Relaxed structures from a DFT study of P substituting for Mo at the coincidence interface of tetragonal MoSi2(110) with O-terminated α-quartz SiO2(0001)

They can include metastable forms and reference structures, such as a clean host or a free molecule. Learned potentials proposed many of the starting structures, and made any amorphous part.

A periodic cell (Mo46O84PSi129), relaxed in r2SCAN with the first 48 atoms held:
260
Lattice="13.5521 0 0 6.7438 11.755 0 -0.2335 0.089 22.9267" pbc="T T T"
Si 16.516 5.208 0.252
Si 14.206 8.975 0.281
Si 16.353 10.419 0.336
Si 7.395 2.476 0.444
Si 11.933 5.32 0.374
Si 7.378 5.059 0.493
Si 9.69 6.48 0.521
Si 7.354 10.395 0.459
Si 11.919 10.469 0.474
Mo 9.691 11.632 0.635
Si 2.939 2.711 0.666
Mo 9.672 3.852 0.741
Mo 14.16 3.919 0.703
Mo 7.372 7.801 0.739
Mo 16.52 7.82 0.676
Mo 18.681 11.581 0.721
Si 5.207 1.284 0.845
Mo 5.17 3.839 0.82
Si 14.221 6.475 0.783
Mo 11.906 7.844 0.814
Mo 14.148 11.671 0.774
Si 9.551 1.259 0.918
Si 5.196 6.381 0.853
Si 9.777 9.135 0.862
Si 18.684 9.075 0.961
Si 13.561 1.619 1.105
Si 11.735 5.017 20.385
Si 16.52 6.663 20.63
Si 7.005 3.799 20.745
Si 12.997 10.16 20.708
Si 10.858 0.272 20.845
Si 2.146 1.629 20.866
O 11.549 3.495 20.899
Si 7.978 8.313 20.953
O 2.802 5.294 21.49
O 13.618 8.91 21.526
O 2.365 0.235 21.636
O 16.378 7.924 21.607
O 7.434 2.557 21.688
O 6.739 5.064 21.739
O 11.591 6.006 21.662
O 17.234 10.795 21.851
O 12.468 11.173 21.883
O 11.331 1.356 22
O 8.478 7.139 22.009
O 7.2 9.367 21.969
O 1.94 2.75 22.056
Si 11.523 3.014 22.494
Si 4.033 0.565 2.941
Mo 1.802 1.886 2.884
Si 8.579 3.207 2.912
Si 13.051 3.308 2.929
Si 6.305 4.483 2.927
Si 10.809 4.503 2.857
Si 15.312 4.531 2.896
Mo 8.559 5.827 2.942
Si 10.823 7.131 2.941
Si 15.355 7.148 2.918
Si 8.517 8.41 2.931
Si 13.063 8.454 2.913
Si 8.554 11.038 2.886
Si 13.073 11.023 2.903
Si 17.55 11.035 2.885
Si 8.536 0.554 3.007
Mo 6.292 1.895 3.01
Mo 10.837 1.873 2.991
Si 4.051 3.231 2.965
Mo 4.039 5.832 3.011
Mo 13.076 5.842 2.962
Si 6.314 7.116 2.975
Si 17.534 8.421 3.019
Mo 6.298 9.73 3.013
Mo 10.79 9.746 3.017
Mo 15.329 9.73 3.006
Si 13.072 0.475 3.066
Si 5.194 1.25 5.186
Si 0.673 1.262 5.209
Si 9.722 1.261 5.209
Si 2.897 2.55 5.189
Si 7.44 2.554 5.225
Si 11.944 2.558 5.224
Mo 14.207 3.848 5.196
Mo 5.169 3.863 5.229
Mo 9.698 3.859 5.218
Si 2.902 5.173 5.231
Si 7.447 5.165 5.194
Si 11.948 5.17 5.215
Si 5.149 6.462 5.206
Si 9.666 6.452 5.18
Si 14.184 6.469 5.185
Mo 7.423 7.77 5.231
Mo 11.939 7.77 5.219
Mo 16.448 7.771 5.247
Si 5.168 9.083 5.224
Si 9.685 9.082 5.197
Si 14.204 9.096 5.192
Si 7.421 10.371 5.221
Si 11.935 10.384 5.221
Si 16.434 10.382 5.207
Mo 9.654 11.713 5.204
Mo 14.185 11.7 5.233
Mo 18.707 11.691 5.244
Si 4.045 0.582 7.42
Si 10.819 7.11 7.446
Mo 10.798 9.726 7.45
Si 8.573 0.611 7.472
Si 13.058 0.592 7.48
Mo 1.776 1.902 7.455
Mo 6.314 1.901 7.461
Mo 10.823 1.917 7.488
Si 4.055 3.219 7.461
Si 8.589 3.214 7.515
Si 13.07 3.204 7.529
Si 6.294 4.503 7.49
Si 10.821 4.487 7.543
Si 15.326 4.506 7.523
Mo 4.028 5.832 7.48
Mo 8.554 5.801 7.491
Mo 13.084 5.806 7.481
Si 6.299 7.103 7.48
Si 15.332 7.152 7.485
Si 8.551 8.411 7.477
Si 13.068 8.431 7.475
Si 17.577 8.444 7.484
Mo 6.284 9.702 7.471
Mo 15.322 9.76 7.485
Si 8.54 11.036 7.461
Si 13.054 11.05 7.493
Si 17.582 11.058 7.504
Si 5.128 1.264 9.638
Si 2.936 2.46 9.643
Mo 5.145 3.846 9.62
Mo 9.616 11.678 9.636
Mo 18.746 11.677 9.645
Si 0.608 1.261 9.679
Si 7.367 2.564 9.739
Si 7.466 5.13 9.747
Si 9.721 6.447 9.696
Si 14.221 6.498 9.718
Mo 7.439 7.765 9.684
Mo 11.966 7.754 9.662
Mo 16.483 7.872 9.702
Si 9.739 9.043 9.73
P 5.299 9.148 9.737
Si 7.442 10.363 9.682
Si 11.857 10.376 9.749
Mo 14.111 11.743 9.692
Si 9.822 1.269 9.768
Mo 14.305 3.821 9.79
Mo 9.73 3.866 9.805
Si 12.051 5.082 9.759
Si 2.958 5.267 9.773
Si 5.125 6.428 9.762
Si 14.185 9.135 9.756
Si 16.35 10.482 9.755
Mo 11.99 2.483 10.768
Si 6.745 0.548 11.923
O 9.969 3.747 11.935
Si 15.616 3.95 11.866
Si 7.588 6.801 11.905
Si 16.658 8.75 11.938
Si 8.949 11.364 11.893
Si 12.305 7.591 11.99
O 3.515 3.247 12.323
O 5.4 1.305 12.497
O 12.493 1.954 12.569
O 7.583 11.773 12.695
O 8.678 5.933 12.759
O 13.601 6.989 12.772
O 18.07 8.865 12.781
O 15.625 9.645 12.838
O 9.632 10.226 12.812
O 6.237 6.758 12.853
O 15.288 4.918 13.132
Si 9.379 4.512 13.22
O 11.333 8.129 13.173
O 7.62 0.241 13.257
Si 4.499 2.39 13.316
Si 13.389 1.005 13.529
Si 5.49 7.934 13.69
Si 14.358 6.041 13.847
Si 10.47 9.325 13.839
Si 15.212 10.775 13.919
O 8.219 3.662 14.034
O 5.545 3.365 14.061
O 10.591 4.884 14.248
O 3.506 1.591 14.314
O 6.68 8.844 14.321
O 12.398 0.12 14.457
O 14.397 1.866 14.48
O 11.535 10.314 14.543
O 16.522 11.4 14.591
O 13.222 5.305 14.712
O 15.377 6.966 14.7
O 4.532 7.242 14.786
O 9.379 8.63 14.789
Si 6.893 3.525 14.969
O 14.207 10.083 14.972
Si 2.236 1.798 15.314
Si 11.743 5.111 15.354
Si 7.883 8.682 15.402
Si 17.86 11.724 15.431
Si 16.713 7.056 15.624
Si 12.735 10.23 15.63
O 6.678 4.857 15.854
O 6.984 2.237 15.96
O 2.401 3.209 16.057
O 10.866 1.347 16.234
O 11.399 6.452 16.2
O 7.667 7.294 16.153
O 2.268 0.555 16.343
O 11.857 3.816 16.315
O 3.33 5.674 16.425
O 7.826 9.934 16.399
O 12.485 8.906 16.489
O 18.116 10.492 16.453
O 12.667 11.589 16.481
O 16.541 8.336 16.598
Si 7.258 5.939 16.898
Si 6.556 1.178 17.113
Si 2.672 4.382 17.127
Si 11.299 2.577 17.185
Si 11.951 7.576 17.222
Si 8.475 11.108 17.283
Si 17.339 9.469 17.446
O 8.611 5.339 17.543
O 14.8 4.817 17.752
O 7.915 0.76 17.901
O 9.996 3.098 17.995
O 6.105 6.311 17.968
O 13.237 6.997 18
O 5.401 1.784 18.075
O 12.47 2.05 18.179
O 3.724 3.853 18.219
O 10.719 8.05 18.169
O 9.705 10.53 18.171
O 7.264 11.652 18.186
O 16.245 10.332 18.284
O 4.907 8.723 18.355
Si 9.354 4.436 18.649
Si 14.172 5.923 18.757
Si 5.558 7.395 19.044
Si 15.336 11.498 18.962
Si 13.245 0.948 19.074
Si 4.542 2.749 19.06
Si 10.349 9.342 19.077
O 10.569 5.303 19.293
O 15.388 6.699 19.464
O 8.229 4.047 19.731
O 13.218 5.133 19.78
O 11.719 9.815 19.778
O 14.137 10.84 19.802
O 9.574 0.613 19.935
O 3.448 1.931 19.937
O 4.436 6.674 19.931
O 6.865 7.815 19.915
O 18.899 11.822 19.908
O 0.764 1.692 20.024
O 5.611 3.506 19.994
O 9.247 8.917 20.188

A slab (Mo46O84PSi129, net moment 1.7 μB), relaxed in r2SCAN with the first 48 atoms held:
260
Lattice="13.5521 0 0 6.7438 11.755 0 0 0 35.76" pbc="T T F"
Si 11.735 5.017 15.068
Si 16.52 6.663 15.313
Si 7.005 3.799 15.428
Si 12.997 10.16 15.391
Si 10.858 0.272 15.528
Si 2.146 1.629 15.549
O 11.549 3.495 15.582
Si 7.978 8.313 15.636
O 16.354 5.294 16.173
O 13.618 8.91 16.209
O 2.365 0.235 16.319
O 11.591 6.006 16.345
O 16.378 7.924 16.29
O 7.434 2.557 16.372
O 6.739 5.064 16.422
O 17.234 10.795 16.534
O 12.468 11.173 16.567
O 11.331 1.356 16.683
O 1.94 2.75 16.739
O 8.478 7.139 16.692
O 7.2 9.367 16.652
Si 11.523 3.014 17.177
Si 16.282 5.297 17.862
Si 13.972 9.064 17.891
Si 16.12 10.508 17.946
Si 11.7 5.409 17.984
Si 7.162 2.565 18.054
Si 7.144 5.148 18.103
Si 9.457 6.569 18.131
Si 7.121 10.484 18.069
Si 11.685 10.558 18.084
Mo 9.457 11.721 18.245
Si 2.705 2.8 18.276
Mo 13.926 4.008 18.313
Mo 7.139 7.89 18.349
Mo 16.287 7.909 18.286
Mo 18.447 11.67 18.331
Mo 7.171 0.005 18.384
Mo 4.936 3.928 18.43
Mo 9.439 3.941 18.351
Si 13.987 6.564 18.393
Mo 11.673 7.933 18.424
Si 9.317 1.348 18.528
Si 4.974 1.372 18.454
Si 4.962 6.47 18.463
Si 9.544 9.224 18.472
Si 18.451 9.164 18.571
Si 13.327 1.708 18.715
O 4.016 2.942 6.503
O 4.983 1.687 6.689
O 5.43 7.739 6.85
O 13.775 0.627 6.863
O 8.921 5.306 6.882
O 11.011 8.51 6.963
O 15.115 11.376 7.109
O 15.074 5.351 7.188
O 7.623 11.17 7.709
Si 4.431 2.479 7.996
O 8.367 6.203 8.106
O 17.593 9.545 8.066
O 11.45 7.616 8.232
O 15.632 4.367 8.335
Si 5.093 8.265 8.332
Si 9.086 4.776 8.401
O 16.234 9.177 8.43
Si 13.544 0.548 8.46
Si 10.578 8.976 8.451
Si 15.375 10.637 8.484
Si 14.601 5.572 8.723
O 5.465 3.343 8.87
O 3.416 1.701 8.965
O 8.16 3.587 8.965
O 9.074 8.89 8.958
O 12.118 0.214 9.08
O 10.515 4.704 9.11
O 6.395 8.838 9.108
O 13.12 5.21 9.179
O 11.343 10.196 9.185
O 4.346 7.21 9.312
O 14.04 10.128 9.265
O 14.307 1.577 9.437
O 16.225 11.611 9.482
O 15.197 6.769 9.617
Si 6.766 3.546 9.796
Si 7.782 8.753 9.906
Si 11.768 5.09 10.046
Si 2.239 1.772 10.06
Si 12.686 10.22 10.107
Si 10.922 0.047 10.151
Si 16.657 7.014 10.311
O 6.629 4.955 10.573
O 7.83 7.36 10.727
O 6.848 2.322 10.841
O 2.299 3.21 10.776
O 11.476 6.481 10.826
O 7.87 9.998 10.947
O 10.85 1.417 11
O 12.664 11.578 10.992
O 2.451 0.578 11.14
O 11.971 3.876 11.103
O 3.41 5.647 11.137
O 12.58 8.934 11.085
O 17.997 10.538 11.127
O 16.549 8.272 11.333
Si 7.287 6.073 11.528
Si 6.497 1.087 11.808
Si 2.72 4.363 11.815
Si 12.04 7.619 11.83
Si 11.323 2.638 11.918
Si 8.5 11.105 11.929
Si 17.295 9.47 12.123
O 8.595 5.431 12.247
O 14.879 4.824 12.499
O 7.881 0.682 12.562
O 6.133 6.503 12.574
O 13.292 7.011 12.643
O 10.002 3.186 12.689
O 3.796 3.755 12.846
O 10.804 8.07 12.795
O 7.251 11.658 12.805
O 5.362 1.562 12.873
O 12.453 2.073 12.94
O 9.651 10.469 12.882
O 16.195 10.279 13.005
O 18.443 8.819 13.08
Si 9.337 4.508 13.334
Si 14.186 5.937 13.437
Si 15.328 11.479 13.646
Si 13.248 0.925 13.744
Si 4.568 2.67 13.743
Si 5.538 7.473 13.714
Si 10.365 9.305 13.742
O 10.548 5.352 14.018
O 15.357 6.734 14.197
O 8.23 4.088 14.431
O 13.206 5.149 14.446
O 11.714 9.811 14.478
O 14.145 10.864 14.54
O 12.171 0.049 14.615
O 9.581 0.608 14.607
O 4.424 6.691 14.581
O 6.829 7.838 14.638
O 14.325 1.654 14.708
O 3.458 1.942 14.671
O 5.636 3.469 14.654
O 9.278 8.839 14.868
Mo 1.567 1.971 20.506
Si 8.338 3.291 20.509
Si 12.814 3.395 20.532
Si 6.066 4.568 20.54
Si 10.572 4.591 20.458
Si 15.077 4.618 20.504
Si 10.586 7.222 20.543
Si 15.121 7.237 20.525
Si 8.28 8.502 20.543
Si 12.829 8.547 20.521
Si 8.317 11.127 20.502
Si 12.837 11.111 20.515
Si 17.315 11.125 20.498
Si 8.298 0.642 20.619
Si 3.797 0.654 20.555
Mo 6.053 1.977 20.626
Mo 10.6 1.962 20.605
Si 3.815 3.317 20.574
Mo 3.803 5.922 20.623
Mo 8.319 5.918 20.554
Mo 12.839 5.934 20.572
Si 6.077 7.206 20.586
Si 17.3 8.512 20.632
Mo 6.063 9.819 20.631
Mo 10.553 9.837 20.639
Mo 15.094 9.82 20.627
Si 12.836 0.567 20.68
Mo 2.671 0.044 22.841
Si 4.952 1.334 22.807
Si 9.48 1.341 22.81
Si 13.992 1.355 22.823
Si 2.667 2.641 22.801
Si 7.192 2.632 22.83
Si 11.709 2.641 22.845
Mo 4.93 3.944 22.842
Mo 9.455 3.941 22.811
Mo 13.97 3.94 22.808
Si 7.201 5.254 22.794
Si 11.715 5.261 22.792
Si 16.222 5.254 22.836
Si 4.912 6.548 22.818
Si 9.426 6.547 22.776
Si 13.953 6.563 22.78
Mo 11.702 7.865 22.83
Si 9.442 9.172 22.814
Si 13.968 9.186 22.805
Si 18.484 9.172 22.839
Si 7.183 10.464 22.85
Si 11.701 10.479 22.845
Si 16.198 10.47 22.821
Mo 7.206 0.033 22.867
Mo 11.726 0.025 22.86
Mo 7.178 7.865 22.856
Mo 16.218 7.86 22.869
Si 10.556 4.592 25.036
Si 3.796 0.654 25.069
Si 8.329 0.687 25.139
Si 12.837 0.676 25.088
Mo 1.56 1.997 25.072
Mo 6.059 1.986 25.095
Mo 10.605 2.007 25.121
Si 3.813 3.291 25.134
Si 8.336 3.302 25.058
Si 6.037 4.571 25.086
Si 15.088 4.607 25.092
Mo 3.792 5.892 25.09
Mo 8.309 5.897 25.07
Mo 12.849 5.909 25.064
Si 6.059 7.188 25.102
Si 10.584 7.219 25.055
Si 15.11 7.246 25.092
Si 8.303 8.484 25.115
Si 12.818 8.518 25.078
Si 17.341 8.528 25.113
Mo 6.037 9.807 25.119
Mo 10.559 9.814 25.067
Mo 15.087 9.841 25.11
Si 8.304 11.119 25.113
Si 12.836 11.137 25.147
Si 17.352 11.144 25.106
Si 12.818 3.301 25.178
Si 13.928 1.53 27.211
Si 11.64 5.249 27.187
Mo 11.719 7.821 27.247
Mo 11.778 0.07 27.285
Si 4.902 1.192 27.301
Si 7.26 2.639 27.261
Mo 9.472 3.979 27.255
Mo 13.947 4.054 27.338
Si 7.134 5.17 27.275
Si 4.899 6.524 27.341
Si 9.494 6.58 27.299
Si 13.988 6.675 27.302
Mo 7.156 7.767 27.299
Mo 16.243 7.971 27.307
Si 7.241 10.251 27.333
Si 16.238 10.66 27.322
Mo 9.372 11.721 27.278
Mo 7.199 0.067 27.356
Si 9.561 1.415 27.446
Si 2.693 2.462 27.36
Mo 4.93 3.843 27.377
Si 16.263 5.477 27.396
Si 9.508 9.125 27.366
Si 13.887 9.211 27.351
P 18.572 9.161 27.407
Si 11.615 10.409 27.367
Mo 11.748 2.71 27.837
Si 0.44 0.096 29.002
Si 2.638 3.948 29.102
Si 6.013 2.092 29.156
Si 12.838 5.681 29.169
Si 8.265 5.93 29.152
Si 15.287 9.638 29.165

A slab (Mo46O84PSi129, net moment 1.7 μB), relaxed in r2SCAN with the first 48 atoms held:
260
Lattice="13.5521 0 0 6.7438 11.755 0 0 0 35.76" pbc="T T F"
Si 11.735 5.017 15.068
Si 16.52 6.663 15.313
Si 7.005 3.799 15.428
Si 12.997 10.16 15.391
Si 10.858 0.272 15.528
Si 2.146 1.629 15.549
O 11.549 3.495 15.582
Si 7.978 8.313 15.636
O 16.354 5.294 16.173
O 13.618 8.91 16.209
O 2.365 0.235 16.319
O 11.591 6.006 16.345
O 16.378 7.924 16.29
O 7.434 2.557 16.372
O 6.739 5.064 16.422
O 17.234 10.795 16.534
O 12.468 11.173 16.567
O 11.331 1.356 16.683
O 1.94 2.75 16.739
O 8.478 7.139 16.692
O 7.2 9.367 16.652
Si 11.523 3.014 17.177
Si 16.282 5.297 17.862
Si 13.972 9.064 17.891
Si 16.12 10.508 17.946
Si 11.7 5.409 17.984
Si 7.162 2.565 18.054
Si 7.144 5.148 18.103
Si 9.457 6.569 18.131
Si 7.121 10.484 18.069
Si 11.685 10.558 18.084
Mo 9.457 11.721 18.245
Si 2.705 2.8 18.276
Mo 13.926 4.008 18.313
Mo 7.139 7.89 18.349
Mo 16.287 7.909 18.286
Mo 18.447 11.67 18.331
Mo 7.171 0.005 18.384
Mo 4.936 3.928 18.43
Mo 9.439 3.941 18.351
Si 13.987 6.564 18.393
Mo 11.673 7.933 18.424
Si 9.317 1.348 18.528
Si 4.974 1.372 18.454
Si 4.962 6.47 18.463
Si 9.544 9.224 18.472
Si 18.451 9.164 18.571
Si 13.327 1.708 18.715
O 4.014 2.944 6.503
O 4.98 1.688 6.687
O 13.777 0.624 6.862
O 8.921 5.31 6.885
O 5.435 7.739 6.851
O 11.01 8.505 6.967
O 15.116 11.376 7.109
O 15.074 5.352 7.189
O 7.626 11.169 7.71
Si 4.43 2.48 7.995
O 8.366 6.204 8.11
O 17.592 9.542 8.062
O 11.447 7.614 8.238
O 15.63 4.367 8.336
Si 5.093 8.264 8.332
Si 9.085 4.777 8.403
O 16.233 9.176 8.431
Si 13.544 0.546 8.46
Si 10.576 8.976 8.453
Si 15.375 10.637 8.484
Si 14.6 5.573 8.724
O 5.465 3.342 8.869
O 3.414 1.703 8.965
O 8.159 3.586 8.965
O 9.072 8.893 8.96
O 12.118 0.211 9.078
O 10.513 4.703 9.114
O 6.393 8.838 9.11
O 13.119 5.21 9.179
O 11.342 10.196 9.185
O 4.345 7.209 9.311
O 14.04 10.129 9.264
O 14.305 1.577 9.435
O 16.225 11.611 9.482
O 15.195 6.769 9.618
Si 6.766 3.545 9.796
Si 7.78 8.753 9.908
Si 11.768 5.091 10.047
Si 2.238 1.771 10.059
Si 12.686 10.22 10.107
Si 10.923 0.047 10.151
Si 16.657 7.013 10.31
O 6.628 4.955 10.572
O 7.829 7.359 10.728
O 6.847 2.322 10.842
O 2.296 3.207 10.78
O 11.476 6.481 10.828
O 10.853 1.418 10.999
O 7.867 9.995 10.951
O 12.664 11.578 10.993
O 2.451 0.575 11.136
O 11.972 3.877 11.105
O 3.408 5.645 11.134
O 12.582 8.933 11.084
O 17.997 10.538 11.127
O 16.55 8.271 11.334
Si 7.286 6.072 11.529
Si 6.497 1.087 11.808
Si 2.719 4.362 11.815
Si 12.039 7.62 11.831
Si 11.323 2.639 11.919
Si 8.499 11.105 11.929
Si 17.296 9.47 12.123
O 8.594 5.429 12.246
O 14.878 4.825 12.499
O 7.881 0.682 12.563
O 6.132 6.501 12.575
O 13.291 7.012 12.645
O 10.001 3.186 12.687
O 3.796 3.755 12.846
O 10.803 8.072 12.795
O 7.25 11.662 12.802
O 5.361 1.561 12.874
O 12.45 2.075 12.943
O 9.649 10.47 12.884
O 16.196 10.279 13.005
O 18.443 8.819 13.079
Si 9.337 4.508 13.334
Si 14.186 5.938 13.438
Si 15.329 11.479 13.645
Si 13.248 0.926 13.744
Si 4.567 2.67 13.743
Si 5.538 7.472 13.714
Si 10.365 9.306 13.743
O 10.549 5.351 14.016
O 15.357 6.734 14.196
O 8.231 4.089 14.432
O 13.206 5.149 14.448
O 11.713 9.812 14.478
O 14.146 10.863 14.54
O 12.172 0.049 14.615
O 9.581 0.607 14.607
O 4.424 6.692 14.582
O 6.83 7.838 14.637
O 14.326 1.654 14.708
O 3.459 1.943 14.673
O 5.637 3.47 14.652
O 9.279 8.84 14.87
Mo 1.567 1.971 20.508
Si 8.336 3.291 20.51
Si 12.817 3.396 20.534
Si 6.065 4.568 20.541
Si 10.571 4.592 20.458
Si 15.078 4.618 20.497
Si 10.585 7.223 20.544
Si 15.122 7.237 20.522
Si 8.279 8.503 20.547
Si 12.827 8.548 20.519
Si 8.316 11.127 20.509
Si 12.833 11.11 20.514
Si 17.316 11.126 20.495
Si 8.295 0.642 20.615
Si 3.795 0.652 20.562
Mo 6.051 1.975 20.631
Mo 10.6 1.962 20.6
Si 3.812 3.315 20.576
Mo 3.804 5.92 20.62
Mo 8.318 5.918 20.554
Mo 12.838 5.933 20.57
Si 6.078 7.207 20.587
Si 17.305 8.514 20.625
Mo 6.065 9.82 20.633
Mo 10.55 9.837 20.641
Mo 15.092 9.821 20.621
Si 12.838 0.566 20.68
Si 4.946 1.332 22.821
Si 9.473 1.342 22.792
Si 13.993 1.349 22.826
Si 2.663 2.635 22.817
Si 7.188 2.631 22.84
Si 11.71 2.646 22.824
Mo 4.927 3.939 22.842
Mo 9.455 3.94 22.811
Mo 13.972 3.941 22.806
Si 7.203 5.251 22.791
Si 11.713 5.268 22.794
Si 16.22 5.253 22.833
Si 4.917 6.549 22.816
Si 9.426 6.548 22.774
Si 13.948 6.564 22.771
Mo 11.701 7.869 22.829
Mo 16.22 7.864 22.843
Si 9.438 9.176 22.821
Si 13.963 9.183 22.799
Si 18.493 9.179 22.84
Si 11.697 10.478 22.85
Si 16.203 10.468 22.814
Mo 2.668 0.042 22.852
Mo 7.205 0.03 22.863
Mo 11.727 0.034 22.86
Mo 7.18 7.861 22.862
Si 7.178 10.46 22.881
Si 10.562 4.614 25.036
Si 10.606 7.23 25.047
Si 15.093 7.232 25.008
Si 3.788 0.65 25.1
Si 8.316 0.678 25.113
Si 12.853 0.685 25.104
Mo 1.54 1.996 25.092
Mo 6.056 1.978 25.116
Mo 10.601 2.031 25.098
Si 3.804 3.288 25.138
Si 8.332 3.299 25.079
Si 12.856 3.334 25.098
Si 6.026 4.567 25.06
Si 15.09 4.597 25.14
Mo 3.799 5.893 25.065
Mo 8.326 5.877 25.065
Mo 12.848 5.914 25.072
Si 6.065 7.203 25.138
Si 8.3 8.476 25.13
Si 12.83 8.528 25.102
Si 17.386 8.531 25.071
Mo 6.037 9.816 25.138
Mo 10.556 9.812 25.079
Mo 15.092 9.83 25.081
Si 8.291 11.111 25.141
Si 12.834 11.132 25.147
Si 17.365 11.147 25.092
Si 7.104 5.143 27.207
Si 11.682 5.265 27.245
Si 9.517 6.591 27.219
Mo 16.301 7.966 27.176
Mo 7.208 0.042 27.324
Mo 11.725 0.134 27.26
Si 9.448 1.391 27.33
Si 13.914 1.546 27.324
Si 2.68 2.433 27.341
Si 7.212 2.641 27.347
Mo 9.449 3.993 27.287
Si 16.252 5.46 27.316
Si 14.04 6.705 27.303
Mo 11.742 7.849 27.281
Si 16.268 10.652 27.269
Mo 9.352 11.689 27.301
Si 4.885 1.175 27.365
P 11.596 2.655 27.354
Mo 4.885 3.894 27.359
Mo 13.983 4.067 27.371
Si 4.922 6.587 27.366
Mo 7.217 7.665 27.353
Si 9.503 9.125 27.36
Si 14.041 9.239 27.433
Si 7.15 10.145 27.42
Si 11.638 10.415 27.363
Mo 18.279 9.206 28.049
Si 0.339 0.014 29.034
Si 2.645 3.956 29.041
Si 8.376 5.759 29.076
Si 12.803 5.948 29.134
Si 6.017 2.002 29.226
Si 15.841 9.428 29.276
